First-principles data

r²SCAN with HSE06 band edges gives N on O's site in cubic Y2O3 (space group Ia-3) a zero phonon line (electron capture at charge 0) of 3.19 eV, a relaxation energy (electron capture at charge 0) of 1.11 eV, a mean phonon energy (electron capture at charge 0) of 51 meV, a lower bound on the Huang Rhys factor (electron capture at charge 0) of 21.7, a classical barrier to nonradiative capture (electron capture at charge 0) of 0.98 eV and an emission peak if radiative (electron capture at charge 0) of 2.09 eV.
r²SCAN+rVV10 with HSE06 band edges predicts that a zirconium-on-scandium substitution in BiScS₃ (space group P2₁/m, #11) (in the growth regime where the defect forms most readily) has a formation energy with Fermi level in mid gap of -0.19 eV.
r²SCAN+U predicts that a random alloy of Ni2Si0.5Ge0.5O4 (space group Fd-3m) has a mean sizes of spin moments in atomic spheres (Ni) of 1.70 μB and a mean sizes of spin moments in atomic spheres (O) of 0.07 μB.
r²SCAN with HSE06 band edges predicts that Fe on Ca's site in K2NiF4-type Ca2SiO4 (space group I4/mmm) (in the growth that favours it most) has a formation energy with Fermi level in mid gap of 1.83 eV.
r²SCAN with HSE06 band edges predicts that a vacant indium site in orthorhombic InVO₄ has a zero phonon line (electron capture at charge -2) of 2.72 eV, a relaxation energy (electron capture at charge -2) of 1.26 eV, a mean phonon energy (electron capture at charge -2) of 79 meV, a lower bound on the Huang Rhys factor (electron capture at charge -2) of 15.9, a classical barrier to nonradiative capture (electron capture at charge -2) of 0.42 eV and an emission peak if radiative (electron capture at charge -2) of 1.46 eV.
r2SCAN predicts that the (10-11) surface of LaPt2Zn3 (space group P6/mmm) (ending in Pt over LaZn2) has a work function of 3.80 eV.
r2SCAN predicts that the (100) surface of Ni2Pt (space group C2/m) (ending in NiPt over 2 Ni) has a moment within spheres of topmost atoms (Ni) of 1.09 μB and a moment within spheres of topmost atoms (Pt) of 0.37 μB.
DD-RSH-CAM gives a scandium-on-tantalum substitution in B-Ta₂O₅ (space group C2/c, #15) (remark: further charges may be stable) a zero phonon line (electron capture at charge -1) of 3.57 eV, a relaxation energy (electron capture at charge -1) of 1.82 eV, a mean phonon energy (electron capture at charge -1) of 53 meV, a lower bound on the Huang Rhys factor (electron capture at charge -1) of 34.4, a classical barrier to nonradiative capture (electron capture at charge -1) of 0.42 eV and an emission peak if radiative (electron capture at charge -1) of 1.75 eV.
r2SCAN gives monoclinic SiP₂O₇ (100) (space group P2₁/c, #14) (outermost layer 2 O, subsurface O and O, from the bulk band edges) an electron affinity of 2.35 eV.
r2SCAN predicts that chalcopyrite MgGeP₂ (101) (outermost layer half a layer of P, subsurface Mg) has an outer atoms move out from slab middle (P) of -0.39 Å.
r2SCAN predicts that Al₂WO₆ (110) (space group P4₂/mnm, #136) (outermost layer O (out of 3 O), subsurface 2 O (out of 3 O) and Al₄W₂O₆) has a filled surface states above valence top of 0.23 eV and a tensile surface stress averaged over directions of 1.3 N/m.
HSE06 gives C on O's site next to N on O's site in HfO2 (space group Pca21) a net spin moment (charge +3) of 0 μB, a net spin moment (charge +1) of 0 μB, a net spin moment (charge 0) of 1 μB, a net spin moment (charge -1) of 0 μB and a net spin moment (charge -3) of 0 μB.
r²SCAN with HSE06 band edges gives N on O's site in Ba2HfO4 (space group I4/mmm) (site 4c at 0 0.5 0, in the growth that favours it most) a formation energy with Fermi level in mid gap of 1.17 eV.
HSE06 gives a tin–fluorine defect pair (Sn_{In}–F_{O}) in bixbyite In₂O₃ (space group Ia-3, #206) a binding energy (positive if they attract) (Fermi level at the host's own trapped hole's level) of -0.60 eV, a binding energy (positive if they attract) (Fermi level at mid-gap) of -0.60 eV, a binding energy (positive if they attract) (Fermi level at the conduction band's bottom) of -0.60 eV and a binding energy (positive if they attract) (between neutral defects) of -0.60 eV.
r²SCAN+rVV10 gives VMoO₅ (101) (space group P4/n, #85) (outermost layer half a layer of O, subsurface O, half a layer of O and Mo, from the bulk band edges) an electron affinity of 5.59 eV.
r2SCAN gives YbCoC₂ (011) (space group Amm2, #38) (outermost layer half a layer of Yb, subsurface C) a work function of 2.44 eV.